Simulation summary

According to HSE, NbRu₃Co₂Al₄ (No. 99) has a density of electronic states g(E) within roughly 0.2 eV on either side of the Fermi level of 0.302 states/eV per atom.
According to r²SCAN, Y₂Ag₂Sn (No. 127) has a density of electronic states g(E) within roughly 0.2 eV on either side of the Fermi level of 0.548 states/eV per atom.
According to GGA-PBEsol, the (10-10) surface of Sc2PdGa3 (P63/mmc) (9.1 Å film) has a density of electronic states g(E) within roughly 0.2 eV on either side of the Fermi level of 0.819 states/eV per atom.
At the GGA-PBEsol level, the (001) surface plane of Ta₆RhPt₅ (No. 71) (t_film = 17.8 Å) shows a density of electronic states g(E) within roughly 0.2 eV on either side of the Fermi level of 0.737 states/eV per atom.
At the r²SCAN level, a film, in (101) orientation, of Mg₃Zr₄ (slab thickness ca. 9 Å, Miller indices {771} in the underlying cubic lattice, In substitution at the outermost Mg positions) shows a density of electronic states g(E) within roughly 0.2 eV on either side of the Fermi level of 0.962 states/eV per atom.
At the LDA level, the (100) surface of BaAuSn3 (I4mm) (7.5 Å film) (remark: doubtful) shows a density of electronic states g(E) within roughly 0.2 eV on either side of the Fermi level of 0.540 states/eV per atom.
According to r²SCAN, a film, in (001) orientation, of Y₆Ru₅Ag (slab thickness ca. 7 Å, Miller indices {110} in the underlying cubic lattice, Fe substitution at the outermost Ru positions) has a density of electronic states g(E) within roughly 0.2 eV on either side of the Fermi level of 0.877 states/eV per atom, a near-E_F spin polarization of -34.41 % and a max. atomic spin moment m_s of 2.758 μB.
According to GGA-PBEsol, TaRuCo2 (I4/mmm) has a density of electronic states g(E) within roughly 0.2 eV on either side of the Fermi level of 0.815 states/eV per atom, a mean Fermi velocity ⟨v_F⟩ of 3.049 10⁵ m/s, a polycrystalline shear modulus in the Voigt-Reuss-Hill approximation of 145.1 GPa, an E_VRH of 371.4 GPa, an elastic stiffness constant C11 of 404.5 GPa and an elastic stiffness constant C12 of 257.4 GPa.
At the optB88-vdW level, the (110) surface plane of Pd₇Au₃ (No. 12) (t_film = 7.6 Å) shows a density of electronic states g(E) within roughly 0.2 eV on either side of the Fermi level of 1.486 states/eV per atom.
At the HISS level, the (001) surface plane of Ta₆Mo₅Co (No. 71) (t_film = 20.2 Å) shows a density of electronic states g(E) within roughly 0.2 eV on either side of the Fermi level of 0.466 states/eV per atom.
According to rMS-RPBEl, the (100) surface plane of PdFeOTe (No. 129) (t_film = 7.7 Å) has a density of electronic states g(E) within roughly 0.2 eV on either side of the Fermi level of 0.590 states/eV per atom, a near-E_F spin polarization of -19.61 % and a max. atomic spin moment m_s of 3.236 μB.
According to GGA-PBEsol, a film, in (001) orientation, of SrMg₆La₅ (approximately 8 Å thick, {110} in cubic notation) (remark: doubtful) has a density of electronic states g(E) within roughly 0.2 eV on either side of the Fermi level of 1.356 states/eV per atom.
At the vdW-DF3-opt2 level, Ti2Pt3 (Cmcm) shows a density of electronic states g(E) within roughly 0.2 eV on either side of the Fermi level of 0.647 states/eV per atom.
At the HSE level, the (100) surface plane of BaScAu (No. 129) (t_film = 14.5 Å) shows a density of electronic states g(E) within roughly 0.2 eV on either side of the Fermi level of 0.940 states/eV per atom.
At the rev-vdW-DF2 level, the (100) surface plane of Zr₂Rh₂Au (No. 127) (t_film = 11.0 Å) (remark: doubtful: the cells may differ in a second way, such as a distortion that only some of them made, so their differences needn't come from the stated change) shows a density of electronic states g(E) within roughly 0.2 eV on either side of the Fermi level of 0.581 states/eV per atom.
At the r²SCAN level, the (101̄0) surface plane of Y₂CuAl₃ (No. 194) (t_film = 4.8 Å) shows a density of electronic states g(E) within roughly 0.2 eV on either side of the Fermi level of 0.868 states/eV per atom.
At the HSE level, the (001) surface plane of Ta₂WMo₈ (No. 12) (t_film = 6.8 Å) shows a density of electronic states g(E) within roughly 0.2 eV on either side of the Fermi level of 0.693 states/eV per atom.
At the HSE12s level, SrGaSi (No. 187) shows a density of electronic states g(E) within roughly 0.2 eV on either side of the Fermi level of 0.322 states/eV per atom and a mean Fermi velocity ⟨v_F⟩ of 6.911 10⁵ m/s.
At the HSE level, the (100) surface plane of NbPd₄ (No. 87) (t_film = 15.6 Å) shows a density of electronic states g(E) within roughly 0.2 eV on either side of the Fermi level of 0.426 states/eV per atom.
At the GGA-PBEsol level, a film, in (100) orientation, of NiHfAs₂ (~10 Å thick, indexed on the ordered crystal's axes, outermost As replaced by Sb) shows a density of electronic states g(E) within roughly 0.2 eV on either side of the Fermi level of 0.667 states/eV per atom.
According to r²SCAN+D3(BJ)-ATM+SOC, the (110) surface of TaPtCuZn (F-43m) (4.3 Å film) has a density of electronic states g(E) within roughly 0.2 eV on either side of the Fermi level of 0.767 states/eV per atom.
According to HSE, the (010) surface plane of La₂PtSn₂ (No. 12) (t_film = 7.0 Å) has a density of electronic states g(E) within roughly 0.2 eV on either side of the Fermi level of 0.500 states/eV per atom.
According to optB88-vdW, the (001) surface plane of NbPtGe (No. 62) (t_film = 11.2 Å) has a density of electronic states g(E) within roughly 0.2 eV on either side of the Fermi level of 0.653 states/eV per atom.
According to r²SCAN, a film, in (100) orientation, of Co₃Ga (≈7-Å-thick layer) has a density of electronic states g(E) within roughly 0.2 eV on either side of the Fermi level of 0.519 states/eV per atom, a near-E_F spin polarization of -36.04 % and a max. atomic spin moment m_s of 1.934 μB.